Simulation summary

Compound	Space group	Case	Method	Remark	Result
CaPd4AuSn2	#166	-	DFT (r2SCAN)	-	quadrupole coupling size (Au) 53.7 MHz; highest NQR line (Au) 26.8 MHz
Al3AsSe3	#8	-	r2SCAN+rVV10	-	rms displacement along one axis at 0 K (Al) 0.053 Å; rms displacement along one axis at 0 K (As) 0.042 Å; rms displacement along one axis at 0 K (Se) 0.045 Å
Fe3Co4Pt	#123	-	r2SCAN + SOC	-	orbital moments (spins along c, Co) 0.051 μB; orbital moments (spins along a, Co) 0.049 μB
alpha-Si3N4	-	Re_{Si} center, site 6c at 0.08 0.51 0, in the growth that favours it most	r2SCAN with HSE06 band edges	-	formation energy with Fermi level in mid gap 4.25 eV
NbVPd4	#12	-	r2SCAN + SOC	-	magnetic anisotropy constant 0.18 MJ/m³; magnetic anisotropy energy 0.10 meV per magnetic atom
BaHI3O9	#14	K_{Ba} center, in equilibrium with the phases into which the crystal would decompose	r2SCAN with HSE06 band edges	-	formation energy with Fermi level in mid gap -0.12 eV
FePt2Ag	#166	-	DFT (r2SCAN)	-	field gradient Vzz (Pt) 11.1 ×10²¹ V/m²; field gradient's asymmetry (Pt) 0.00
ScS(100) deposited on NbAs(001)	-	-	r2SCAN+rVV10	the work of separation and contact potential missed their lab checks	work of separation 1.09 J/m²; shortest distance across 2.77 Å; contact potential -1.70 eV
Os	P63/mmc	189Os Mössbauer spectrum	DFT (r2SCAN)	-	quadrupole coupling (Os) -4.43 mm/s; field gradient Vzz (Os) -6.21 ×10²¹ V/m²; field gradient's asymmetry (Os) 0.00
CsAlF4·2H2O	#15	at 300 K	DFT (r2SCAN)	-	median lifetime (heat carriers) 2.7 ps
cuspidine (Ca4Si2O7F2)	-	S_{F} center, site 4e at 0.43 0.51 0.6, in the growth that favours it most	r2SCAN with HSE06 band edges	-	formation energy with Fermi level at valence band top (charge +2) -0.72 eV
amorphous O0.6667Hf0.3333	-	Co_{Hf} center, mean over sites	hybrid DFT (HSE06)	this method failed its lab check; a learned potential made the glass	effective correlation energy U (charge -2) 2.86 eV
HfCoPtZn	#216	-	DFT (r2SCAN)	-	Curie Weiss temperature 320 K
Fe7ZnAl4	P-3m1	-	DFT (r2SCAN)	-	spin polarisation at Fermi level -27 %
ScNiRhIr	Pmmm	-	DFT (r2SCAN)	-	field gradient Vzz (Ir) -13.1 ×10²¹ V/m²; field gradient's asymmetry (Ir) 0.29
Ca3Pd2Au2	#12	-	DFT (r2SCAN)	-	quadrupole coupling size (Au) 317 MHz; highest NQR line (Au) 159 MHz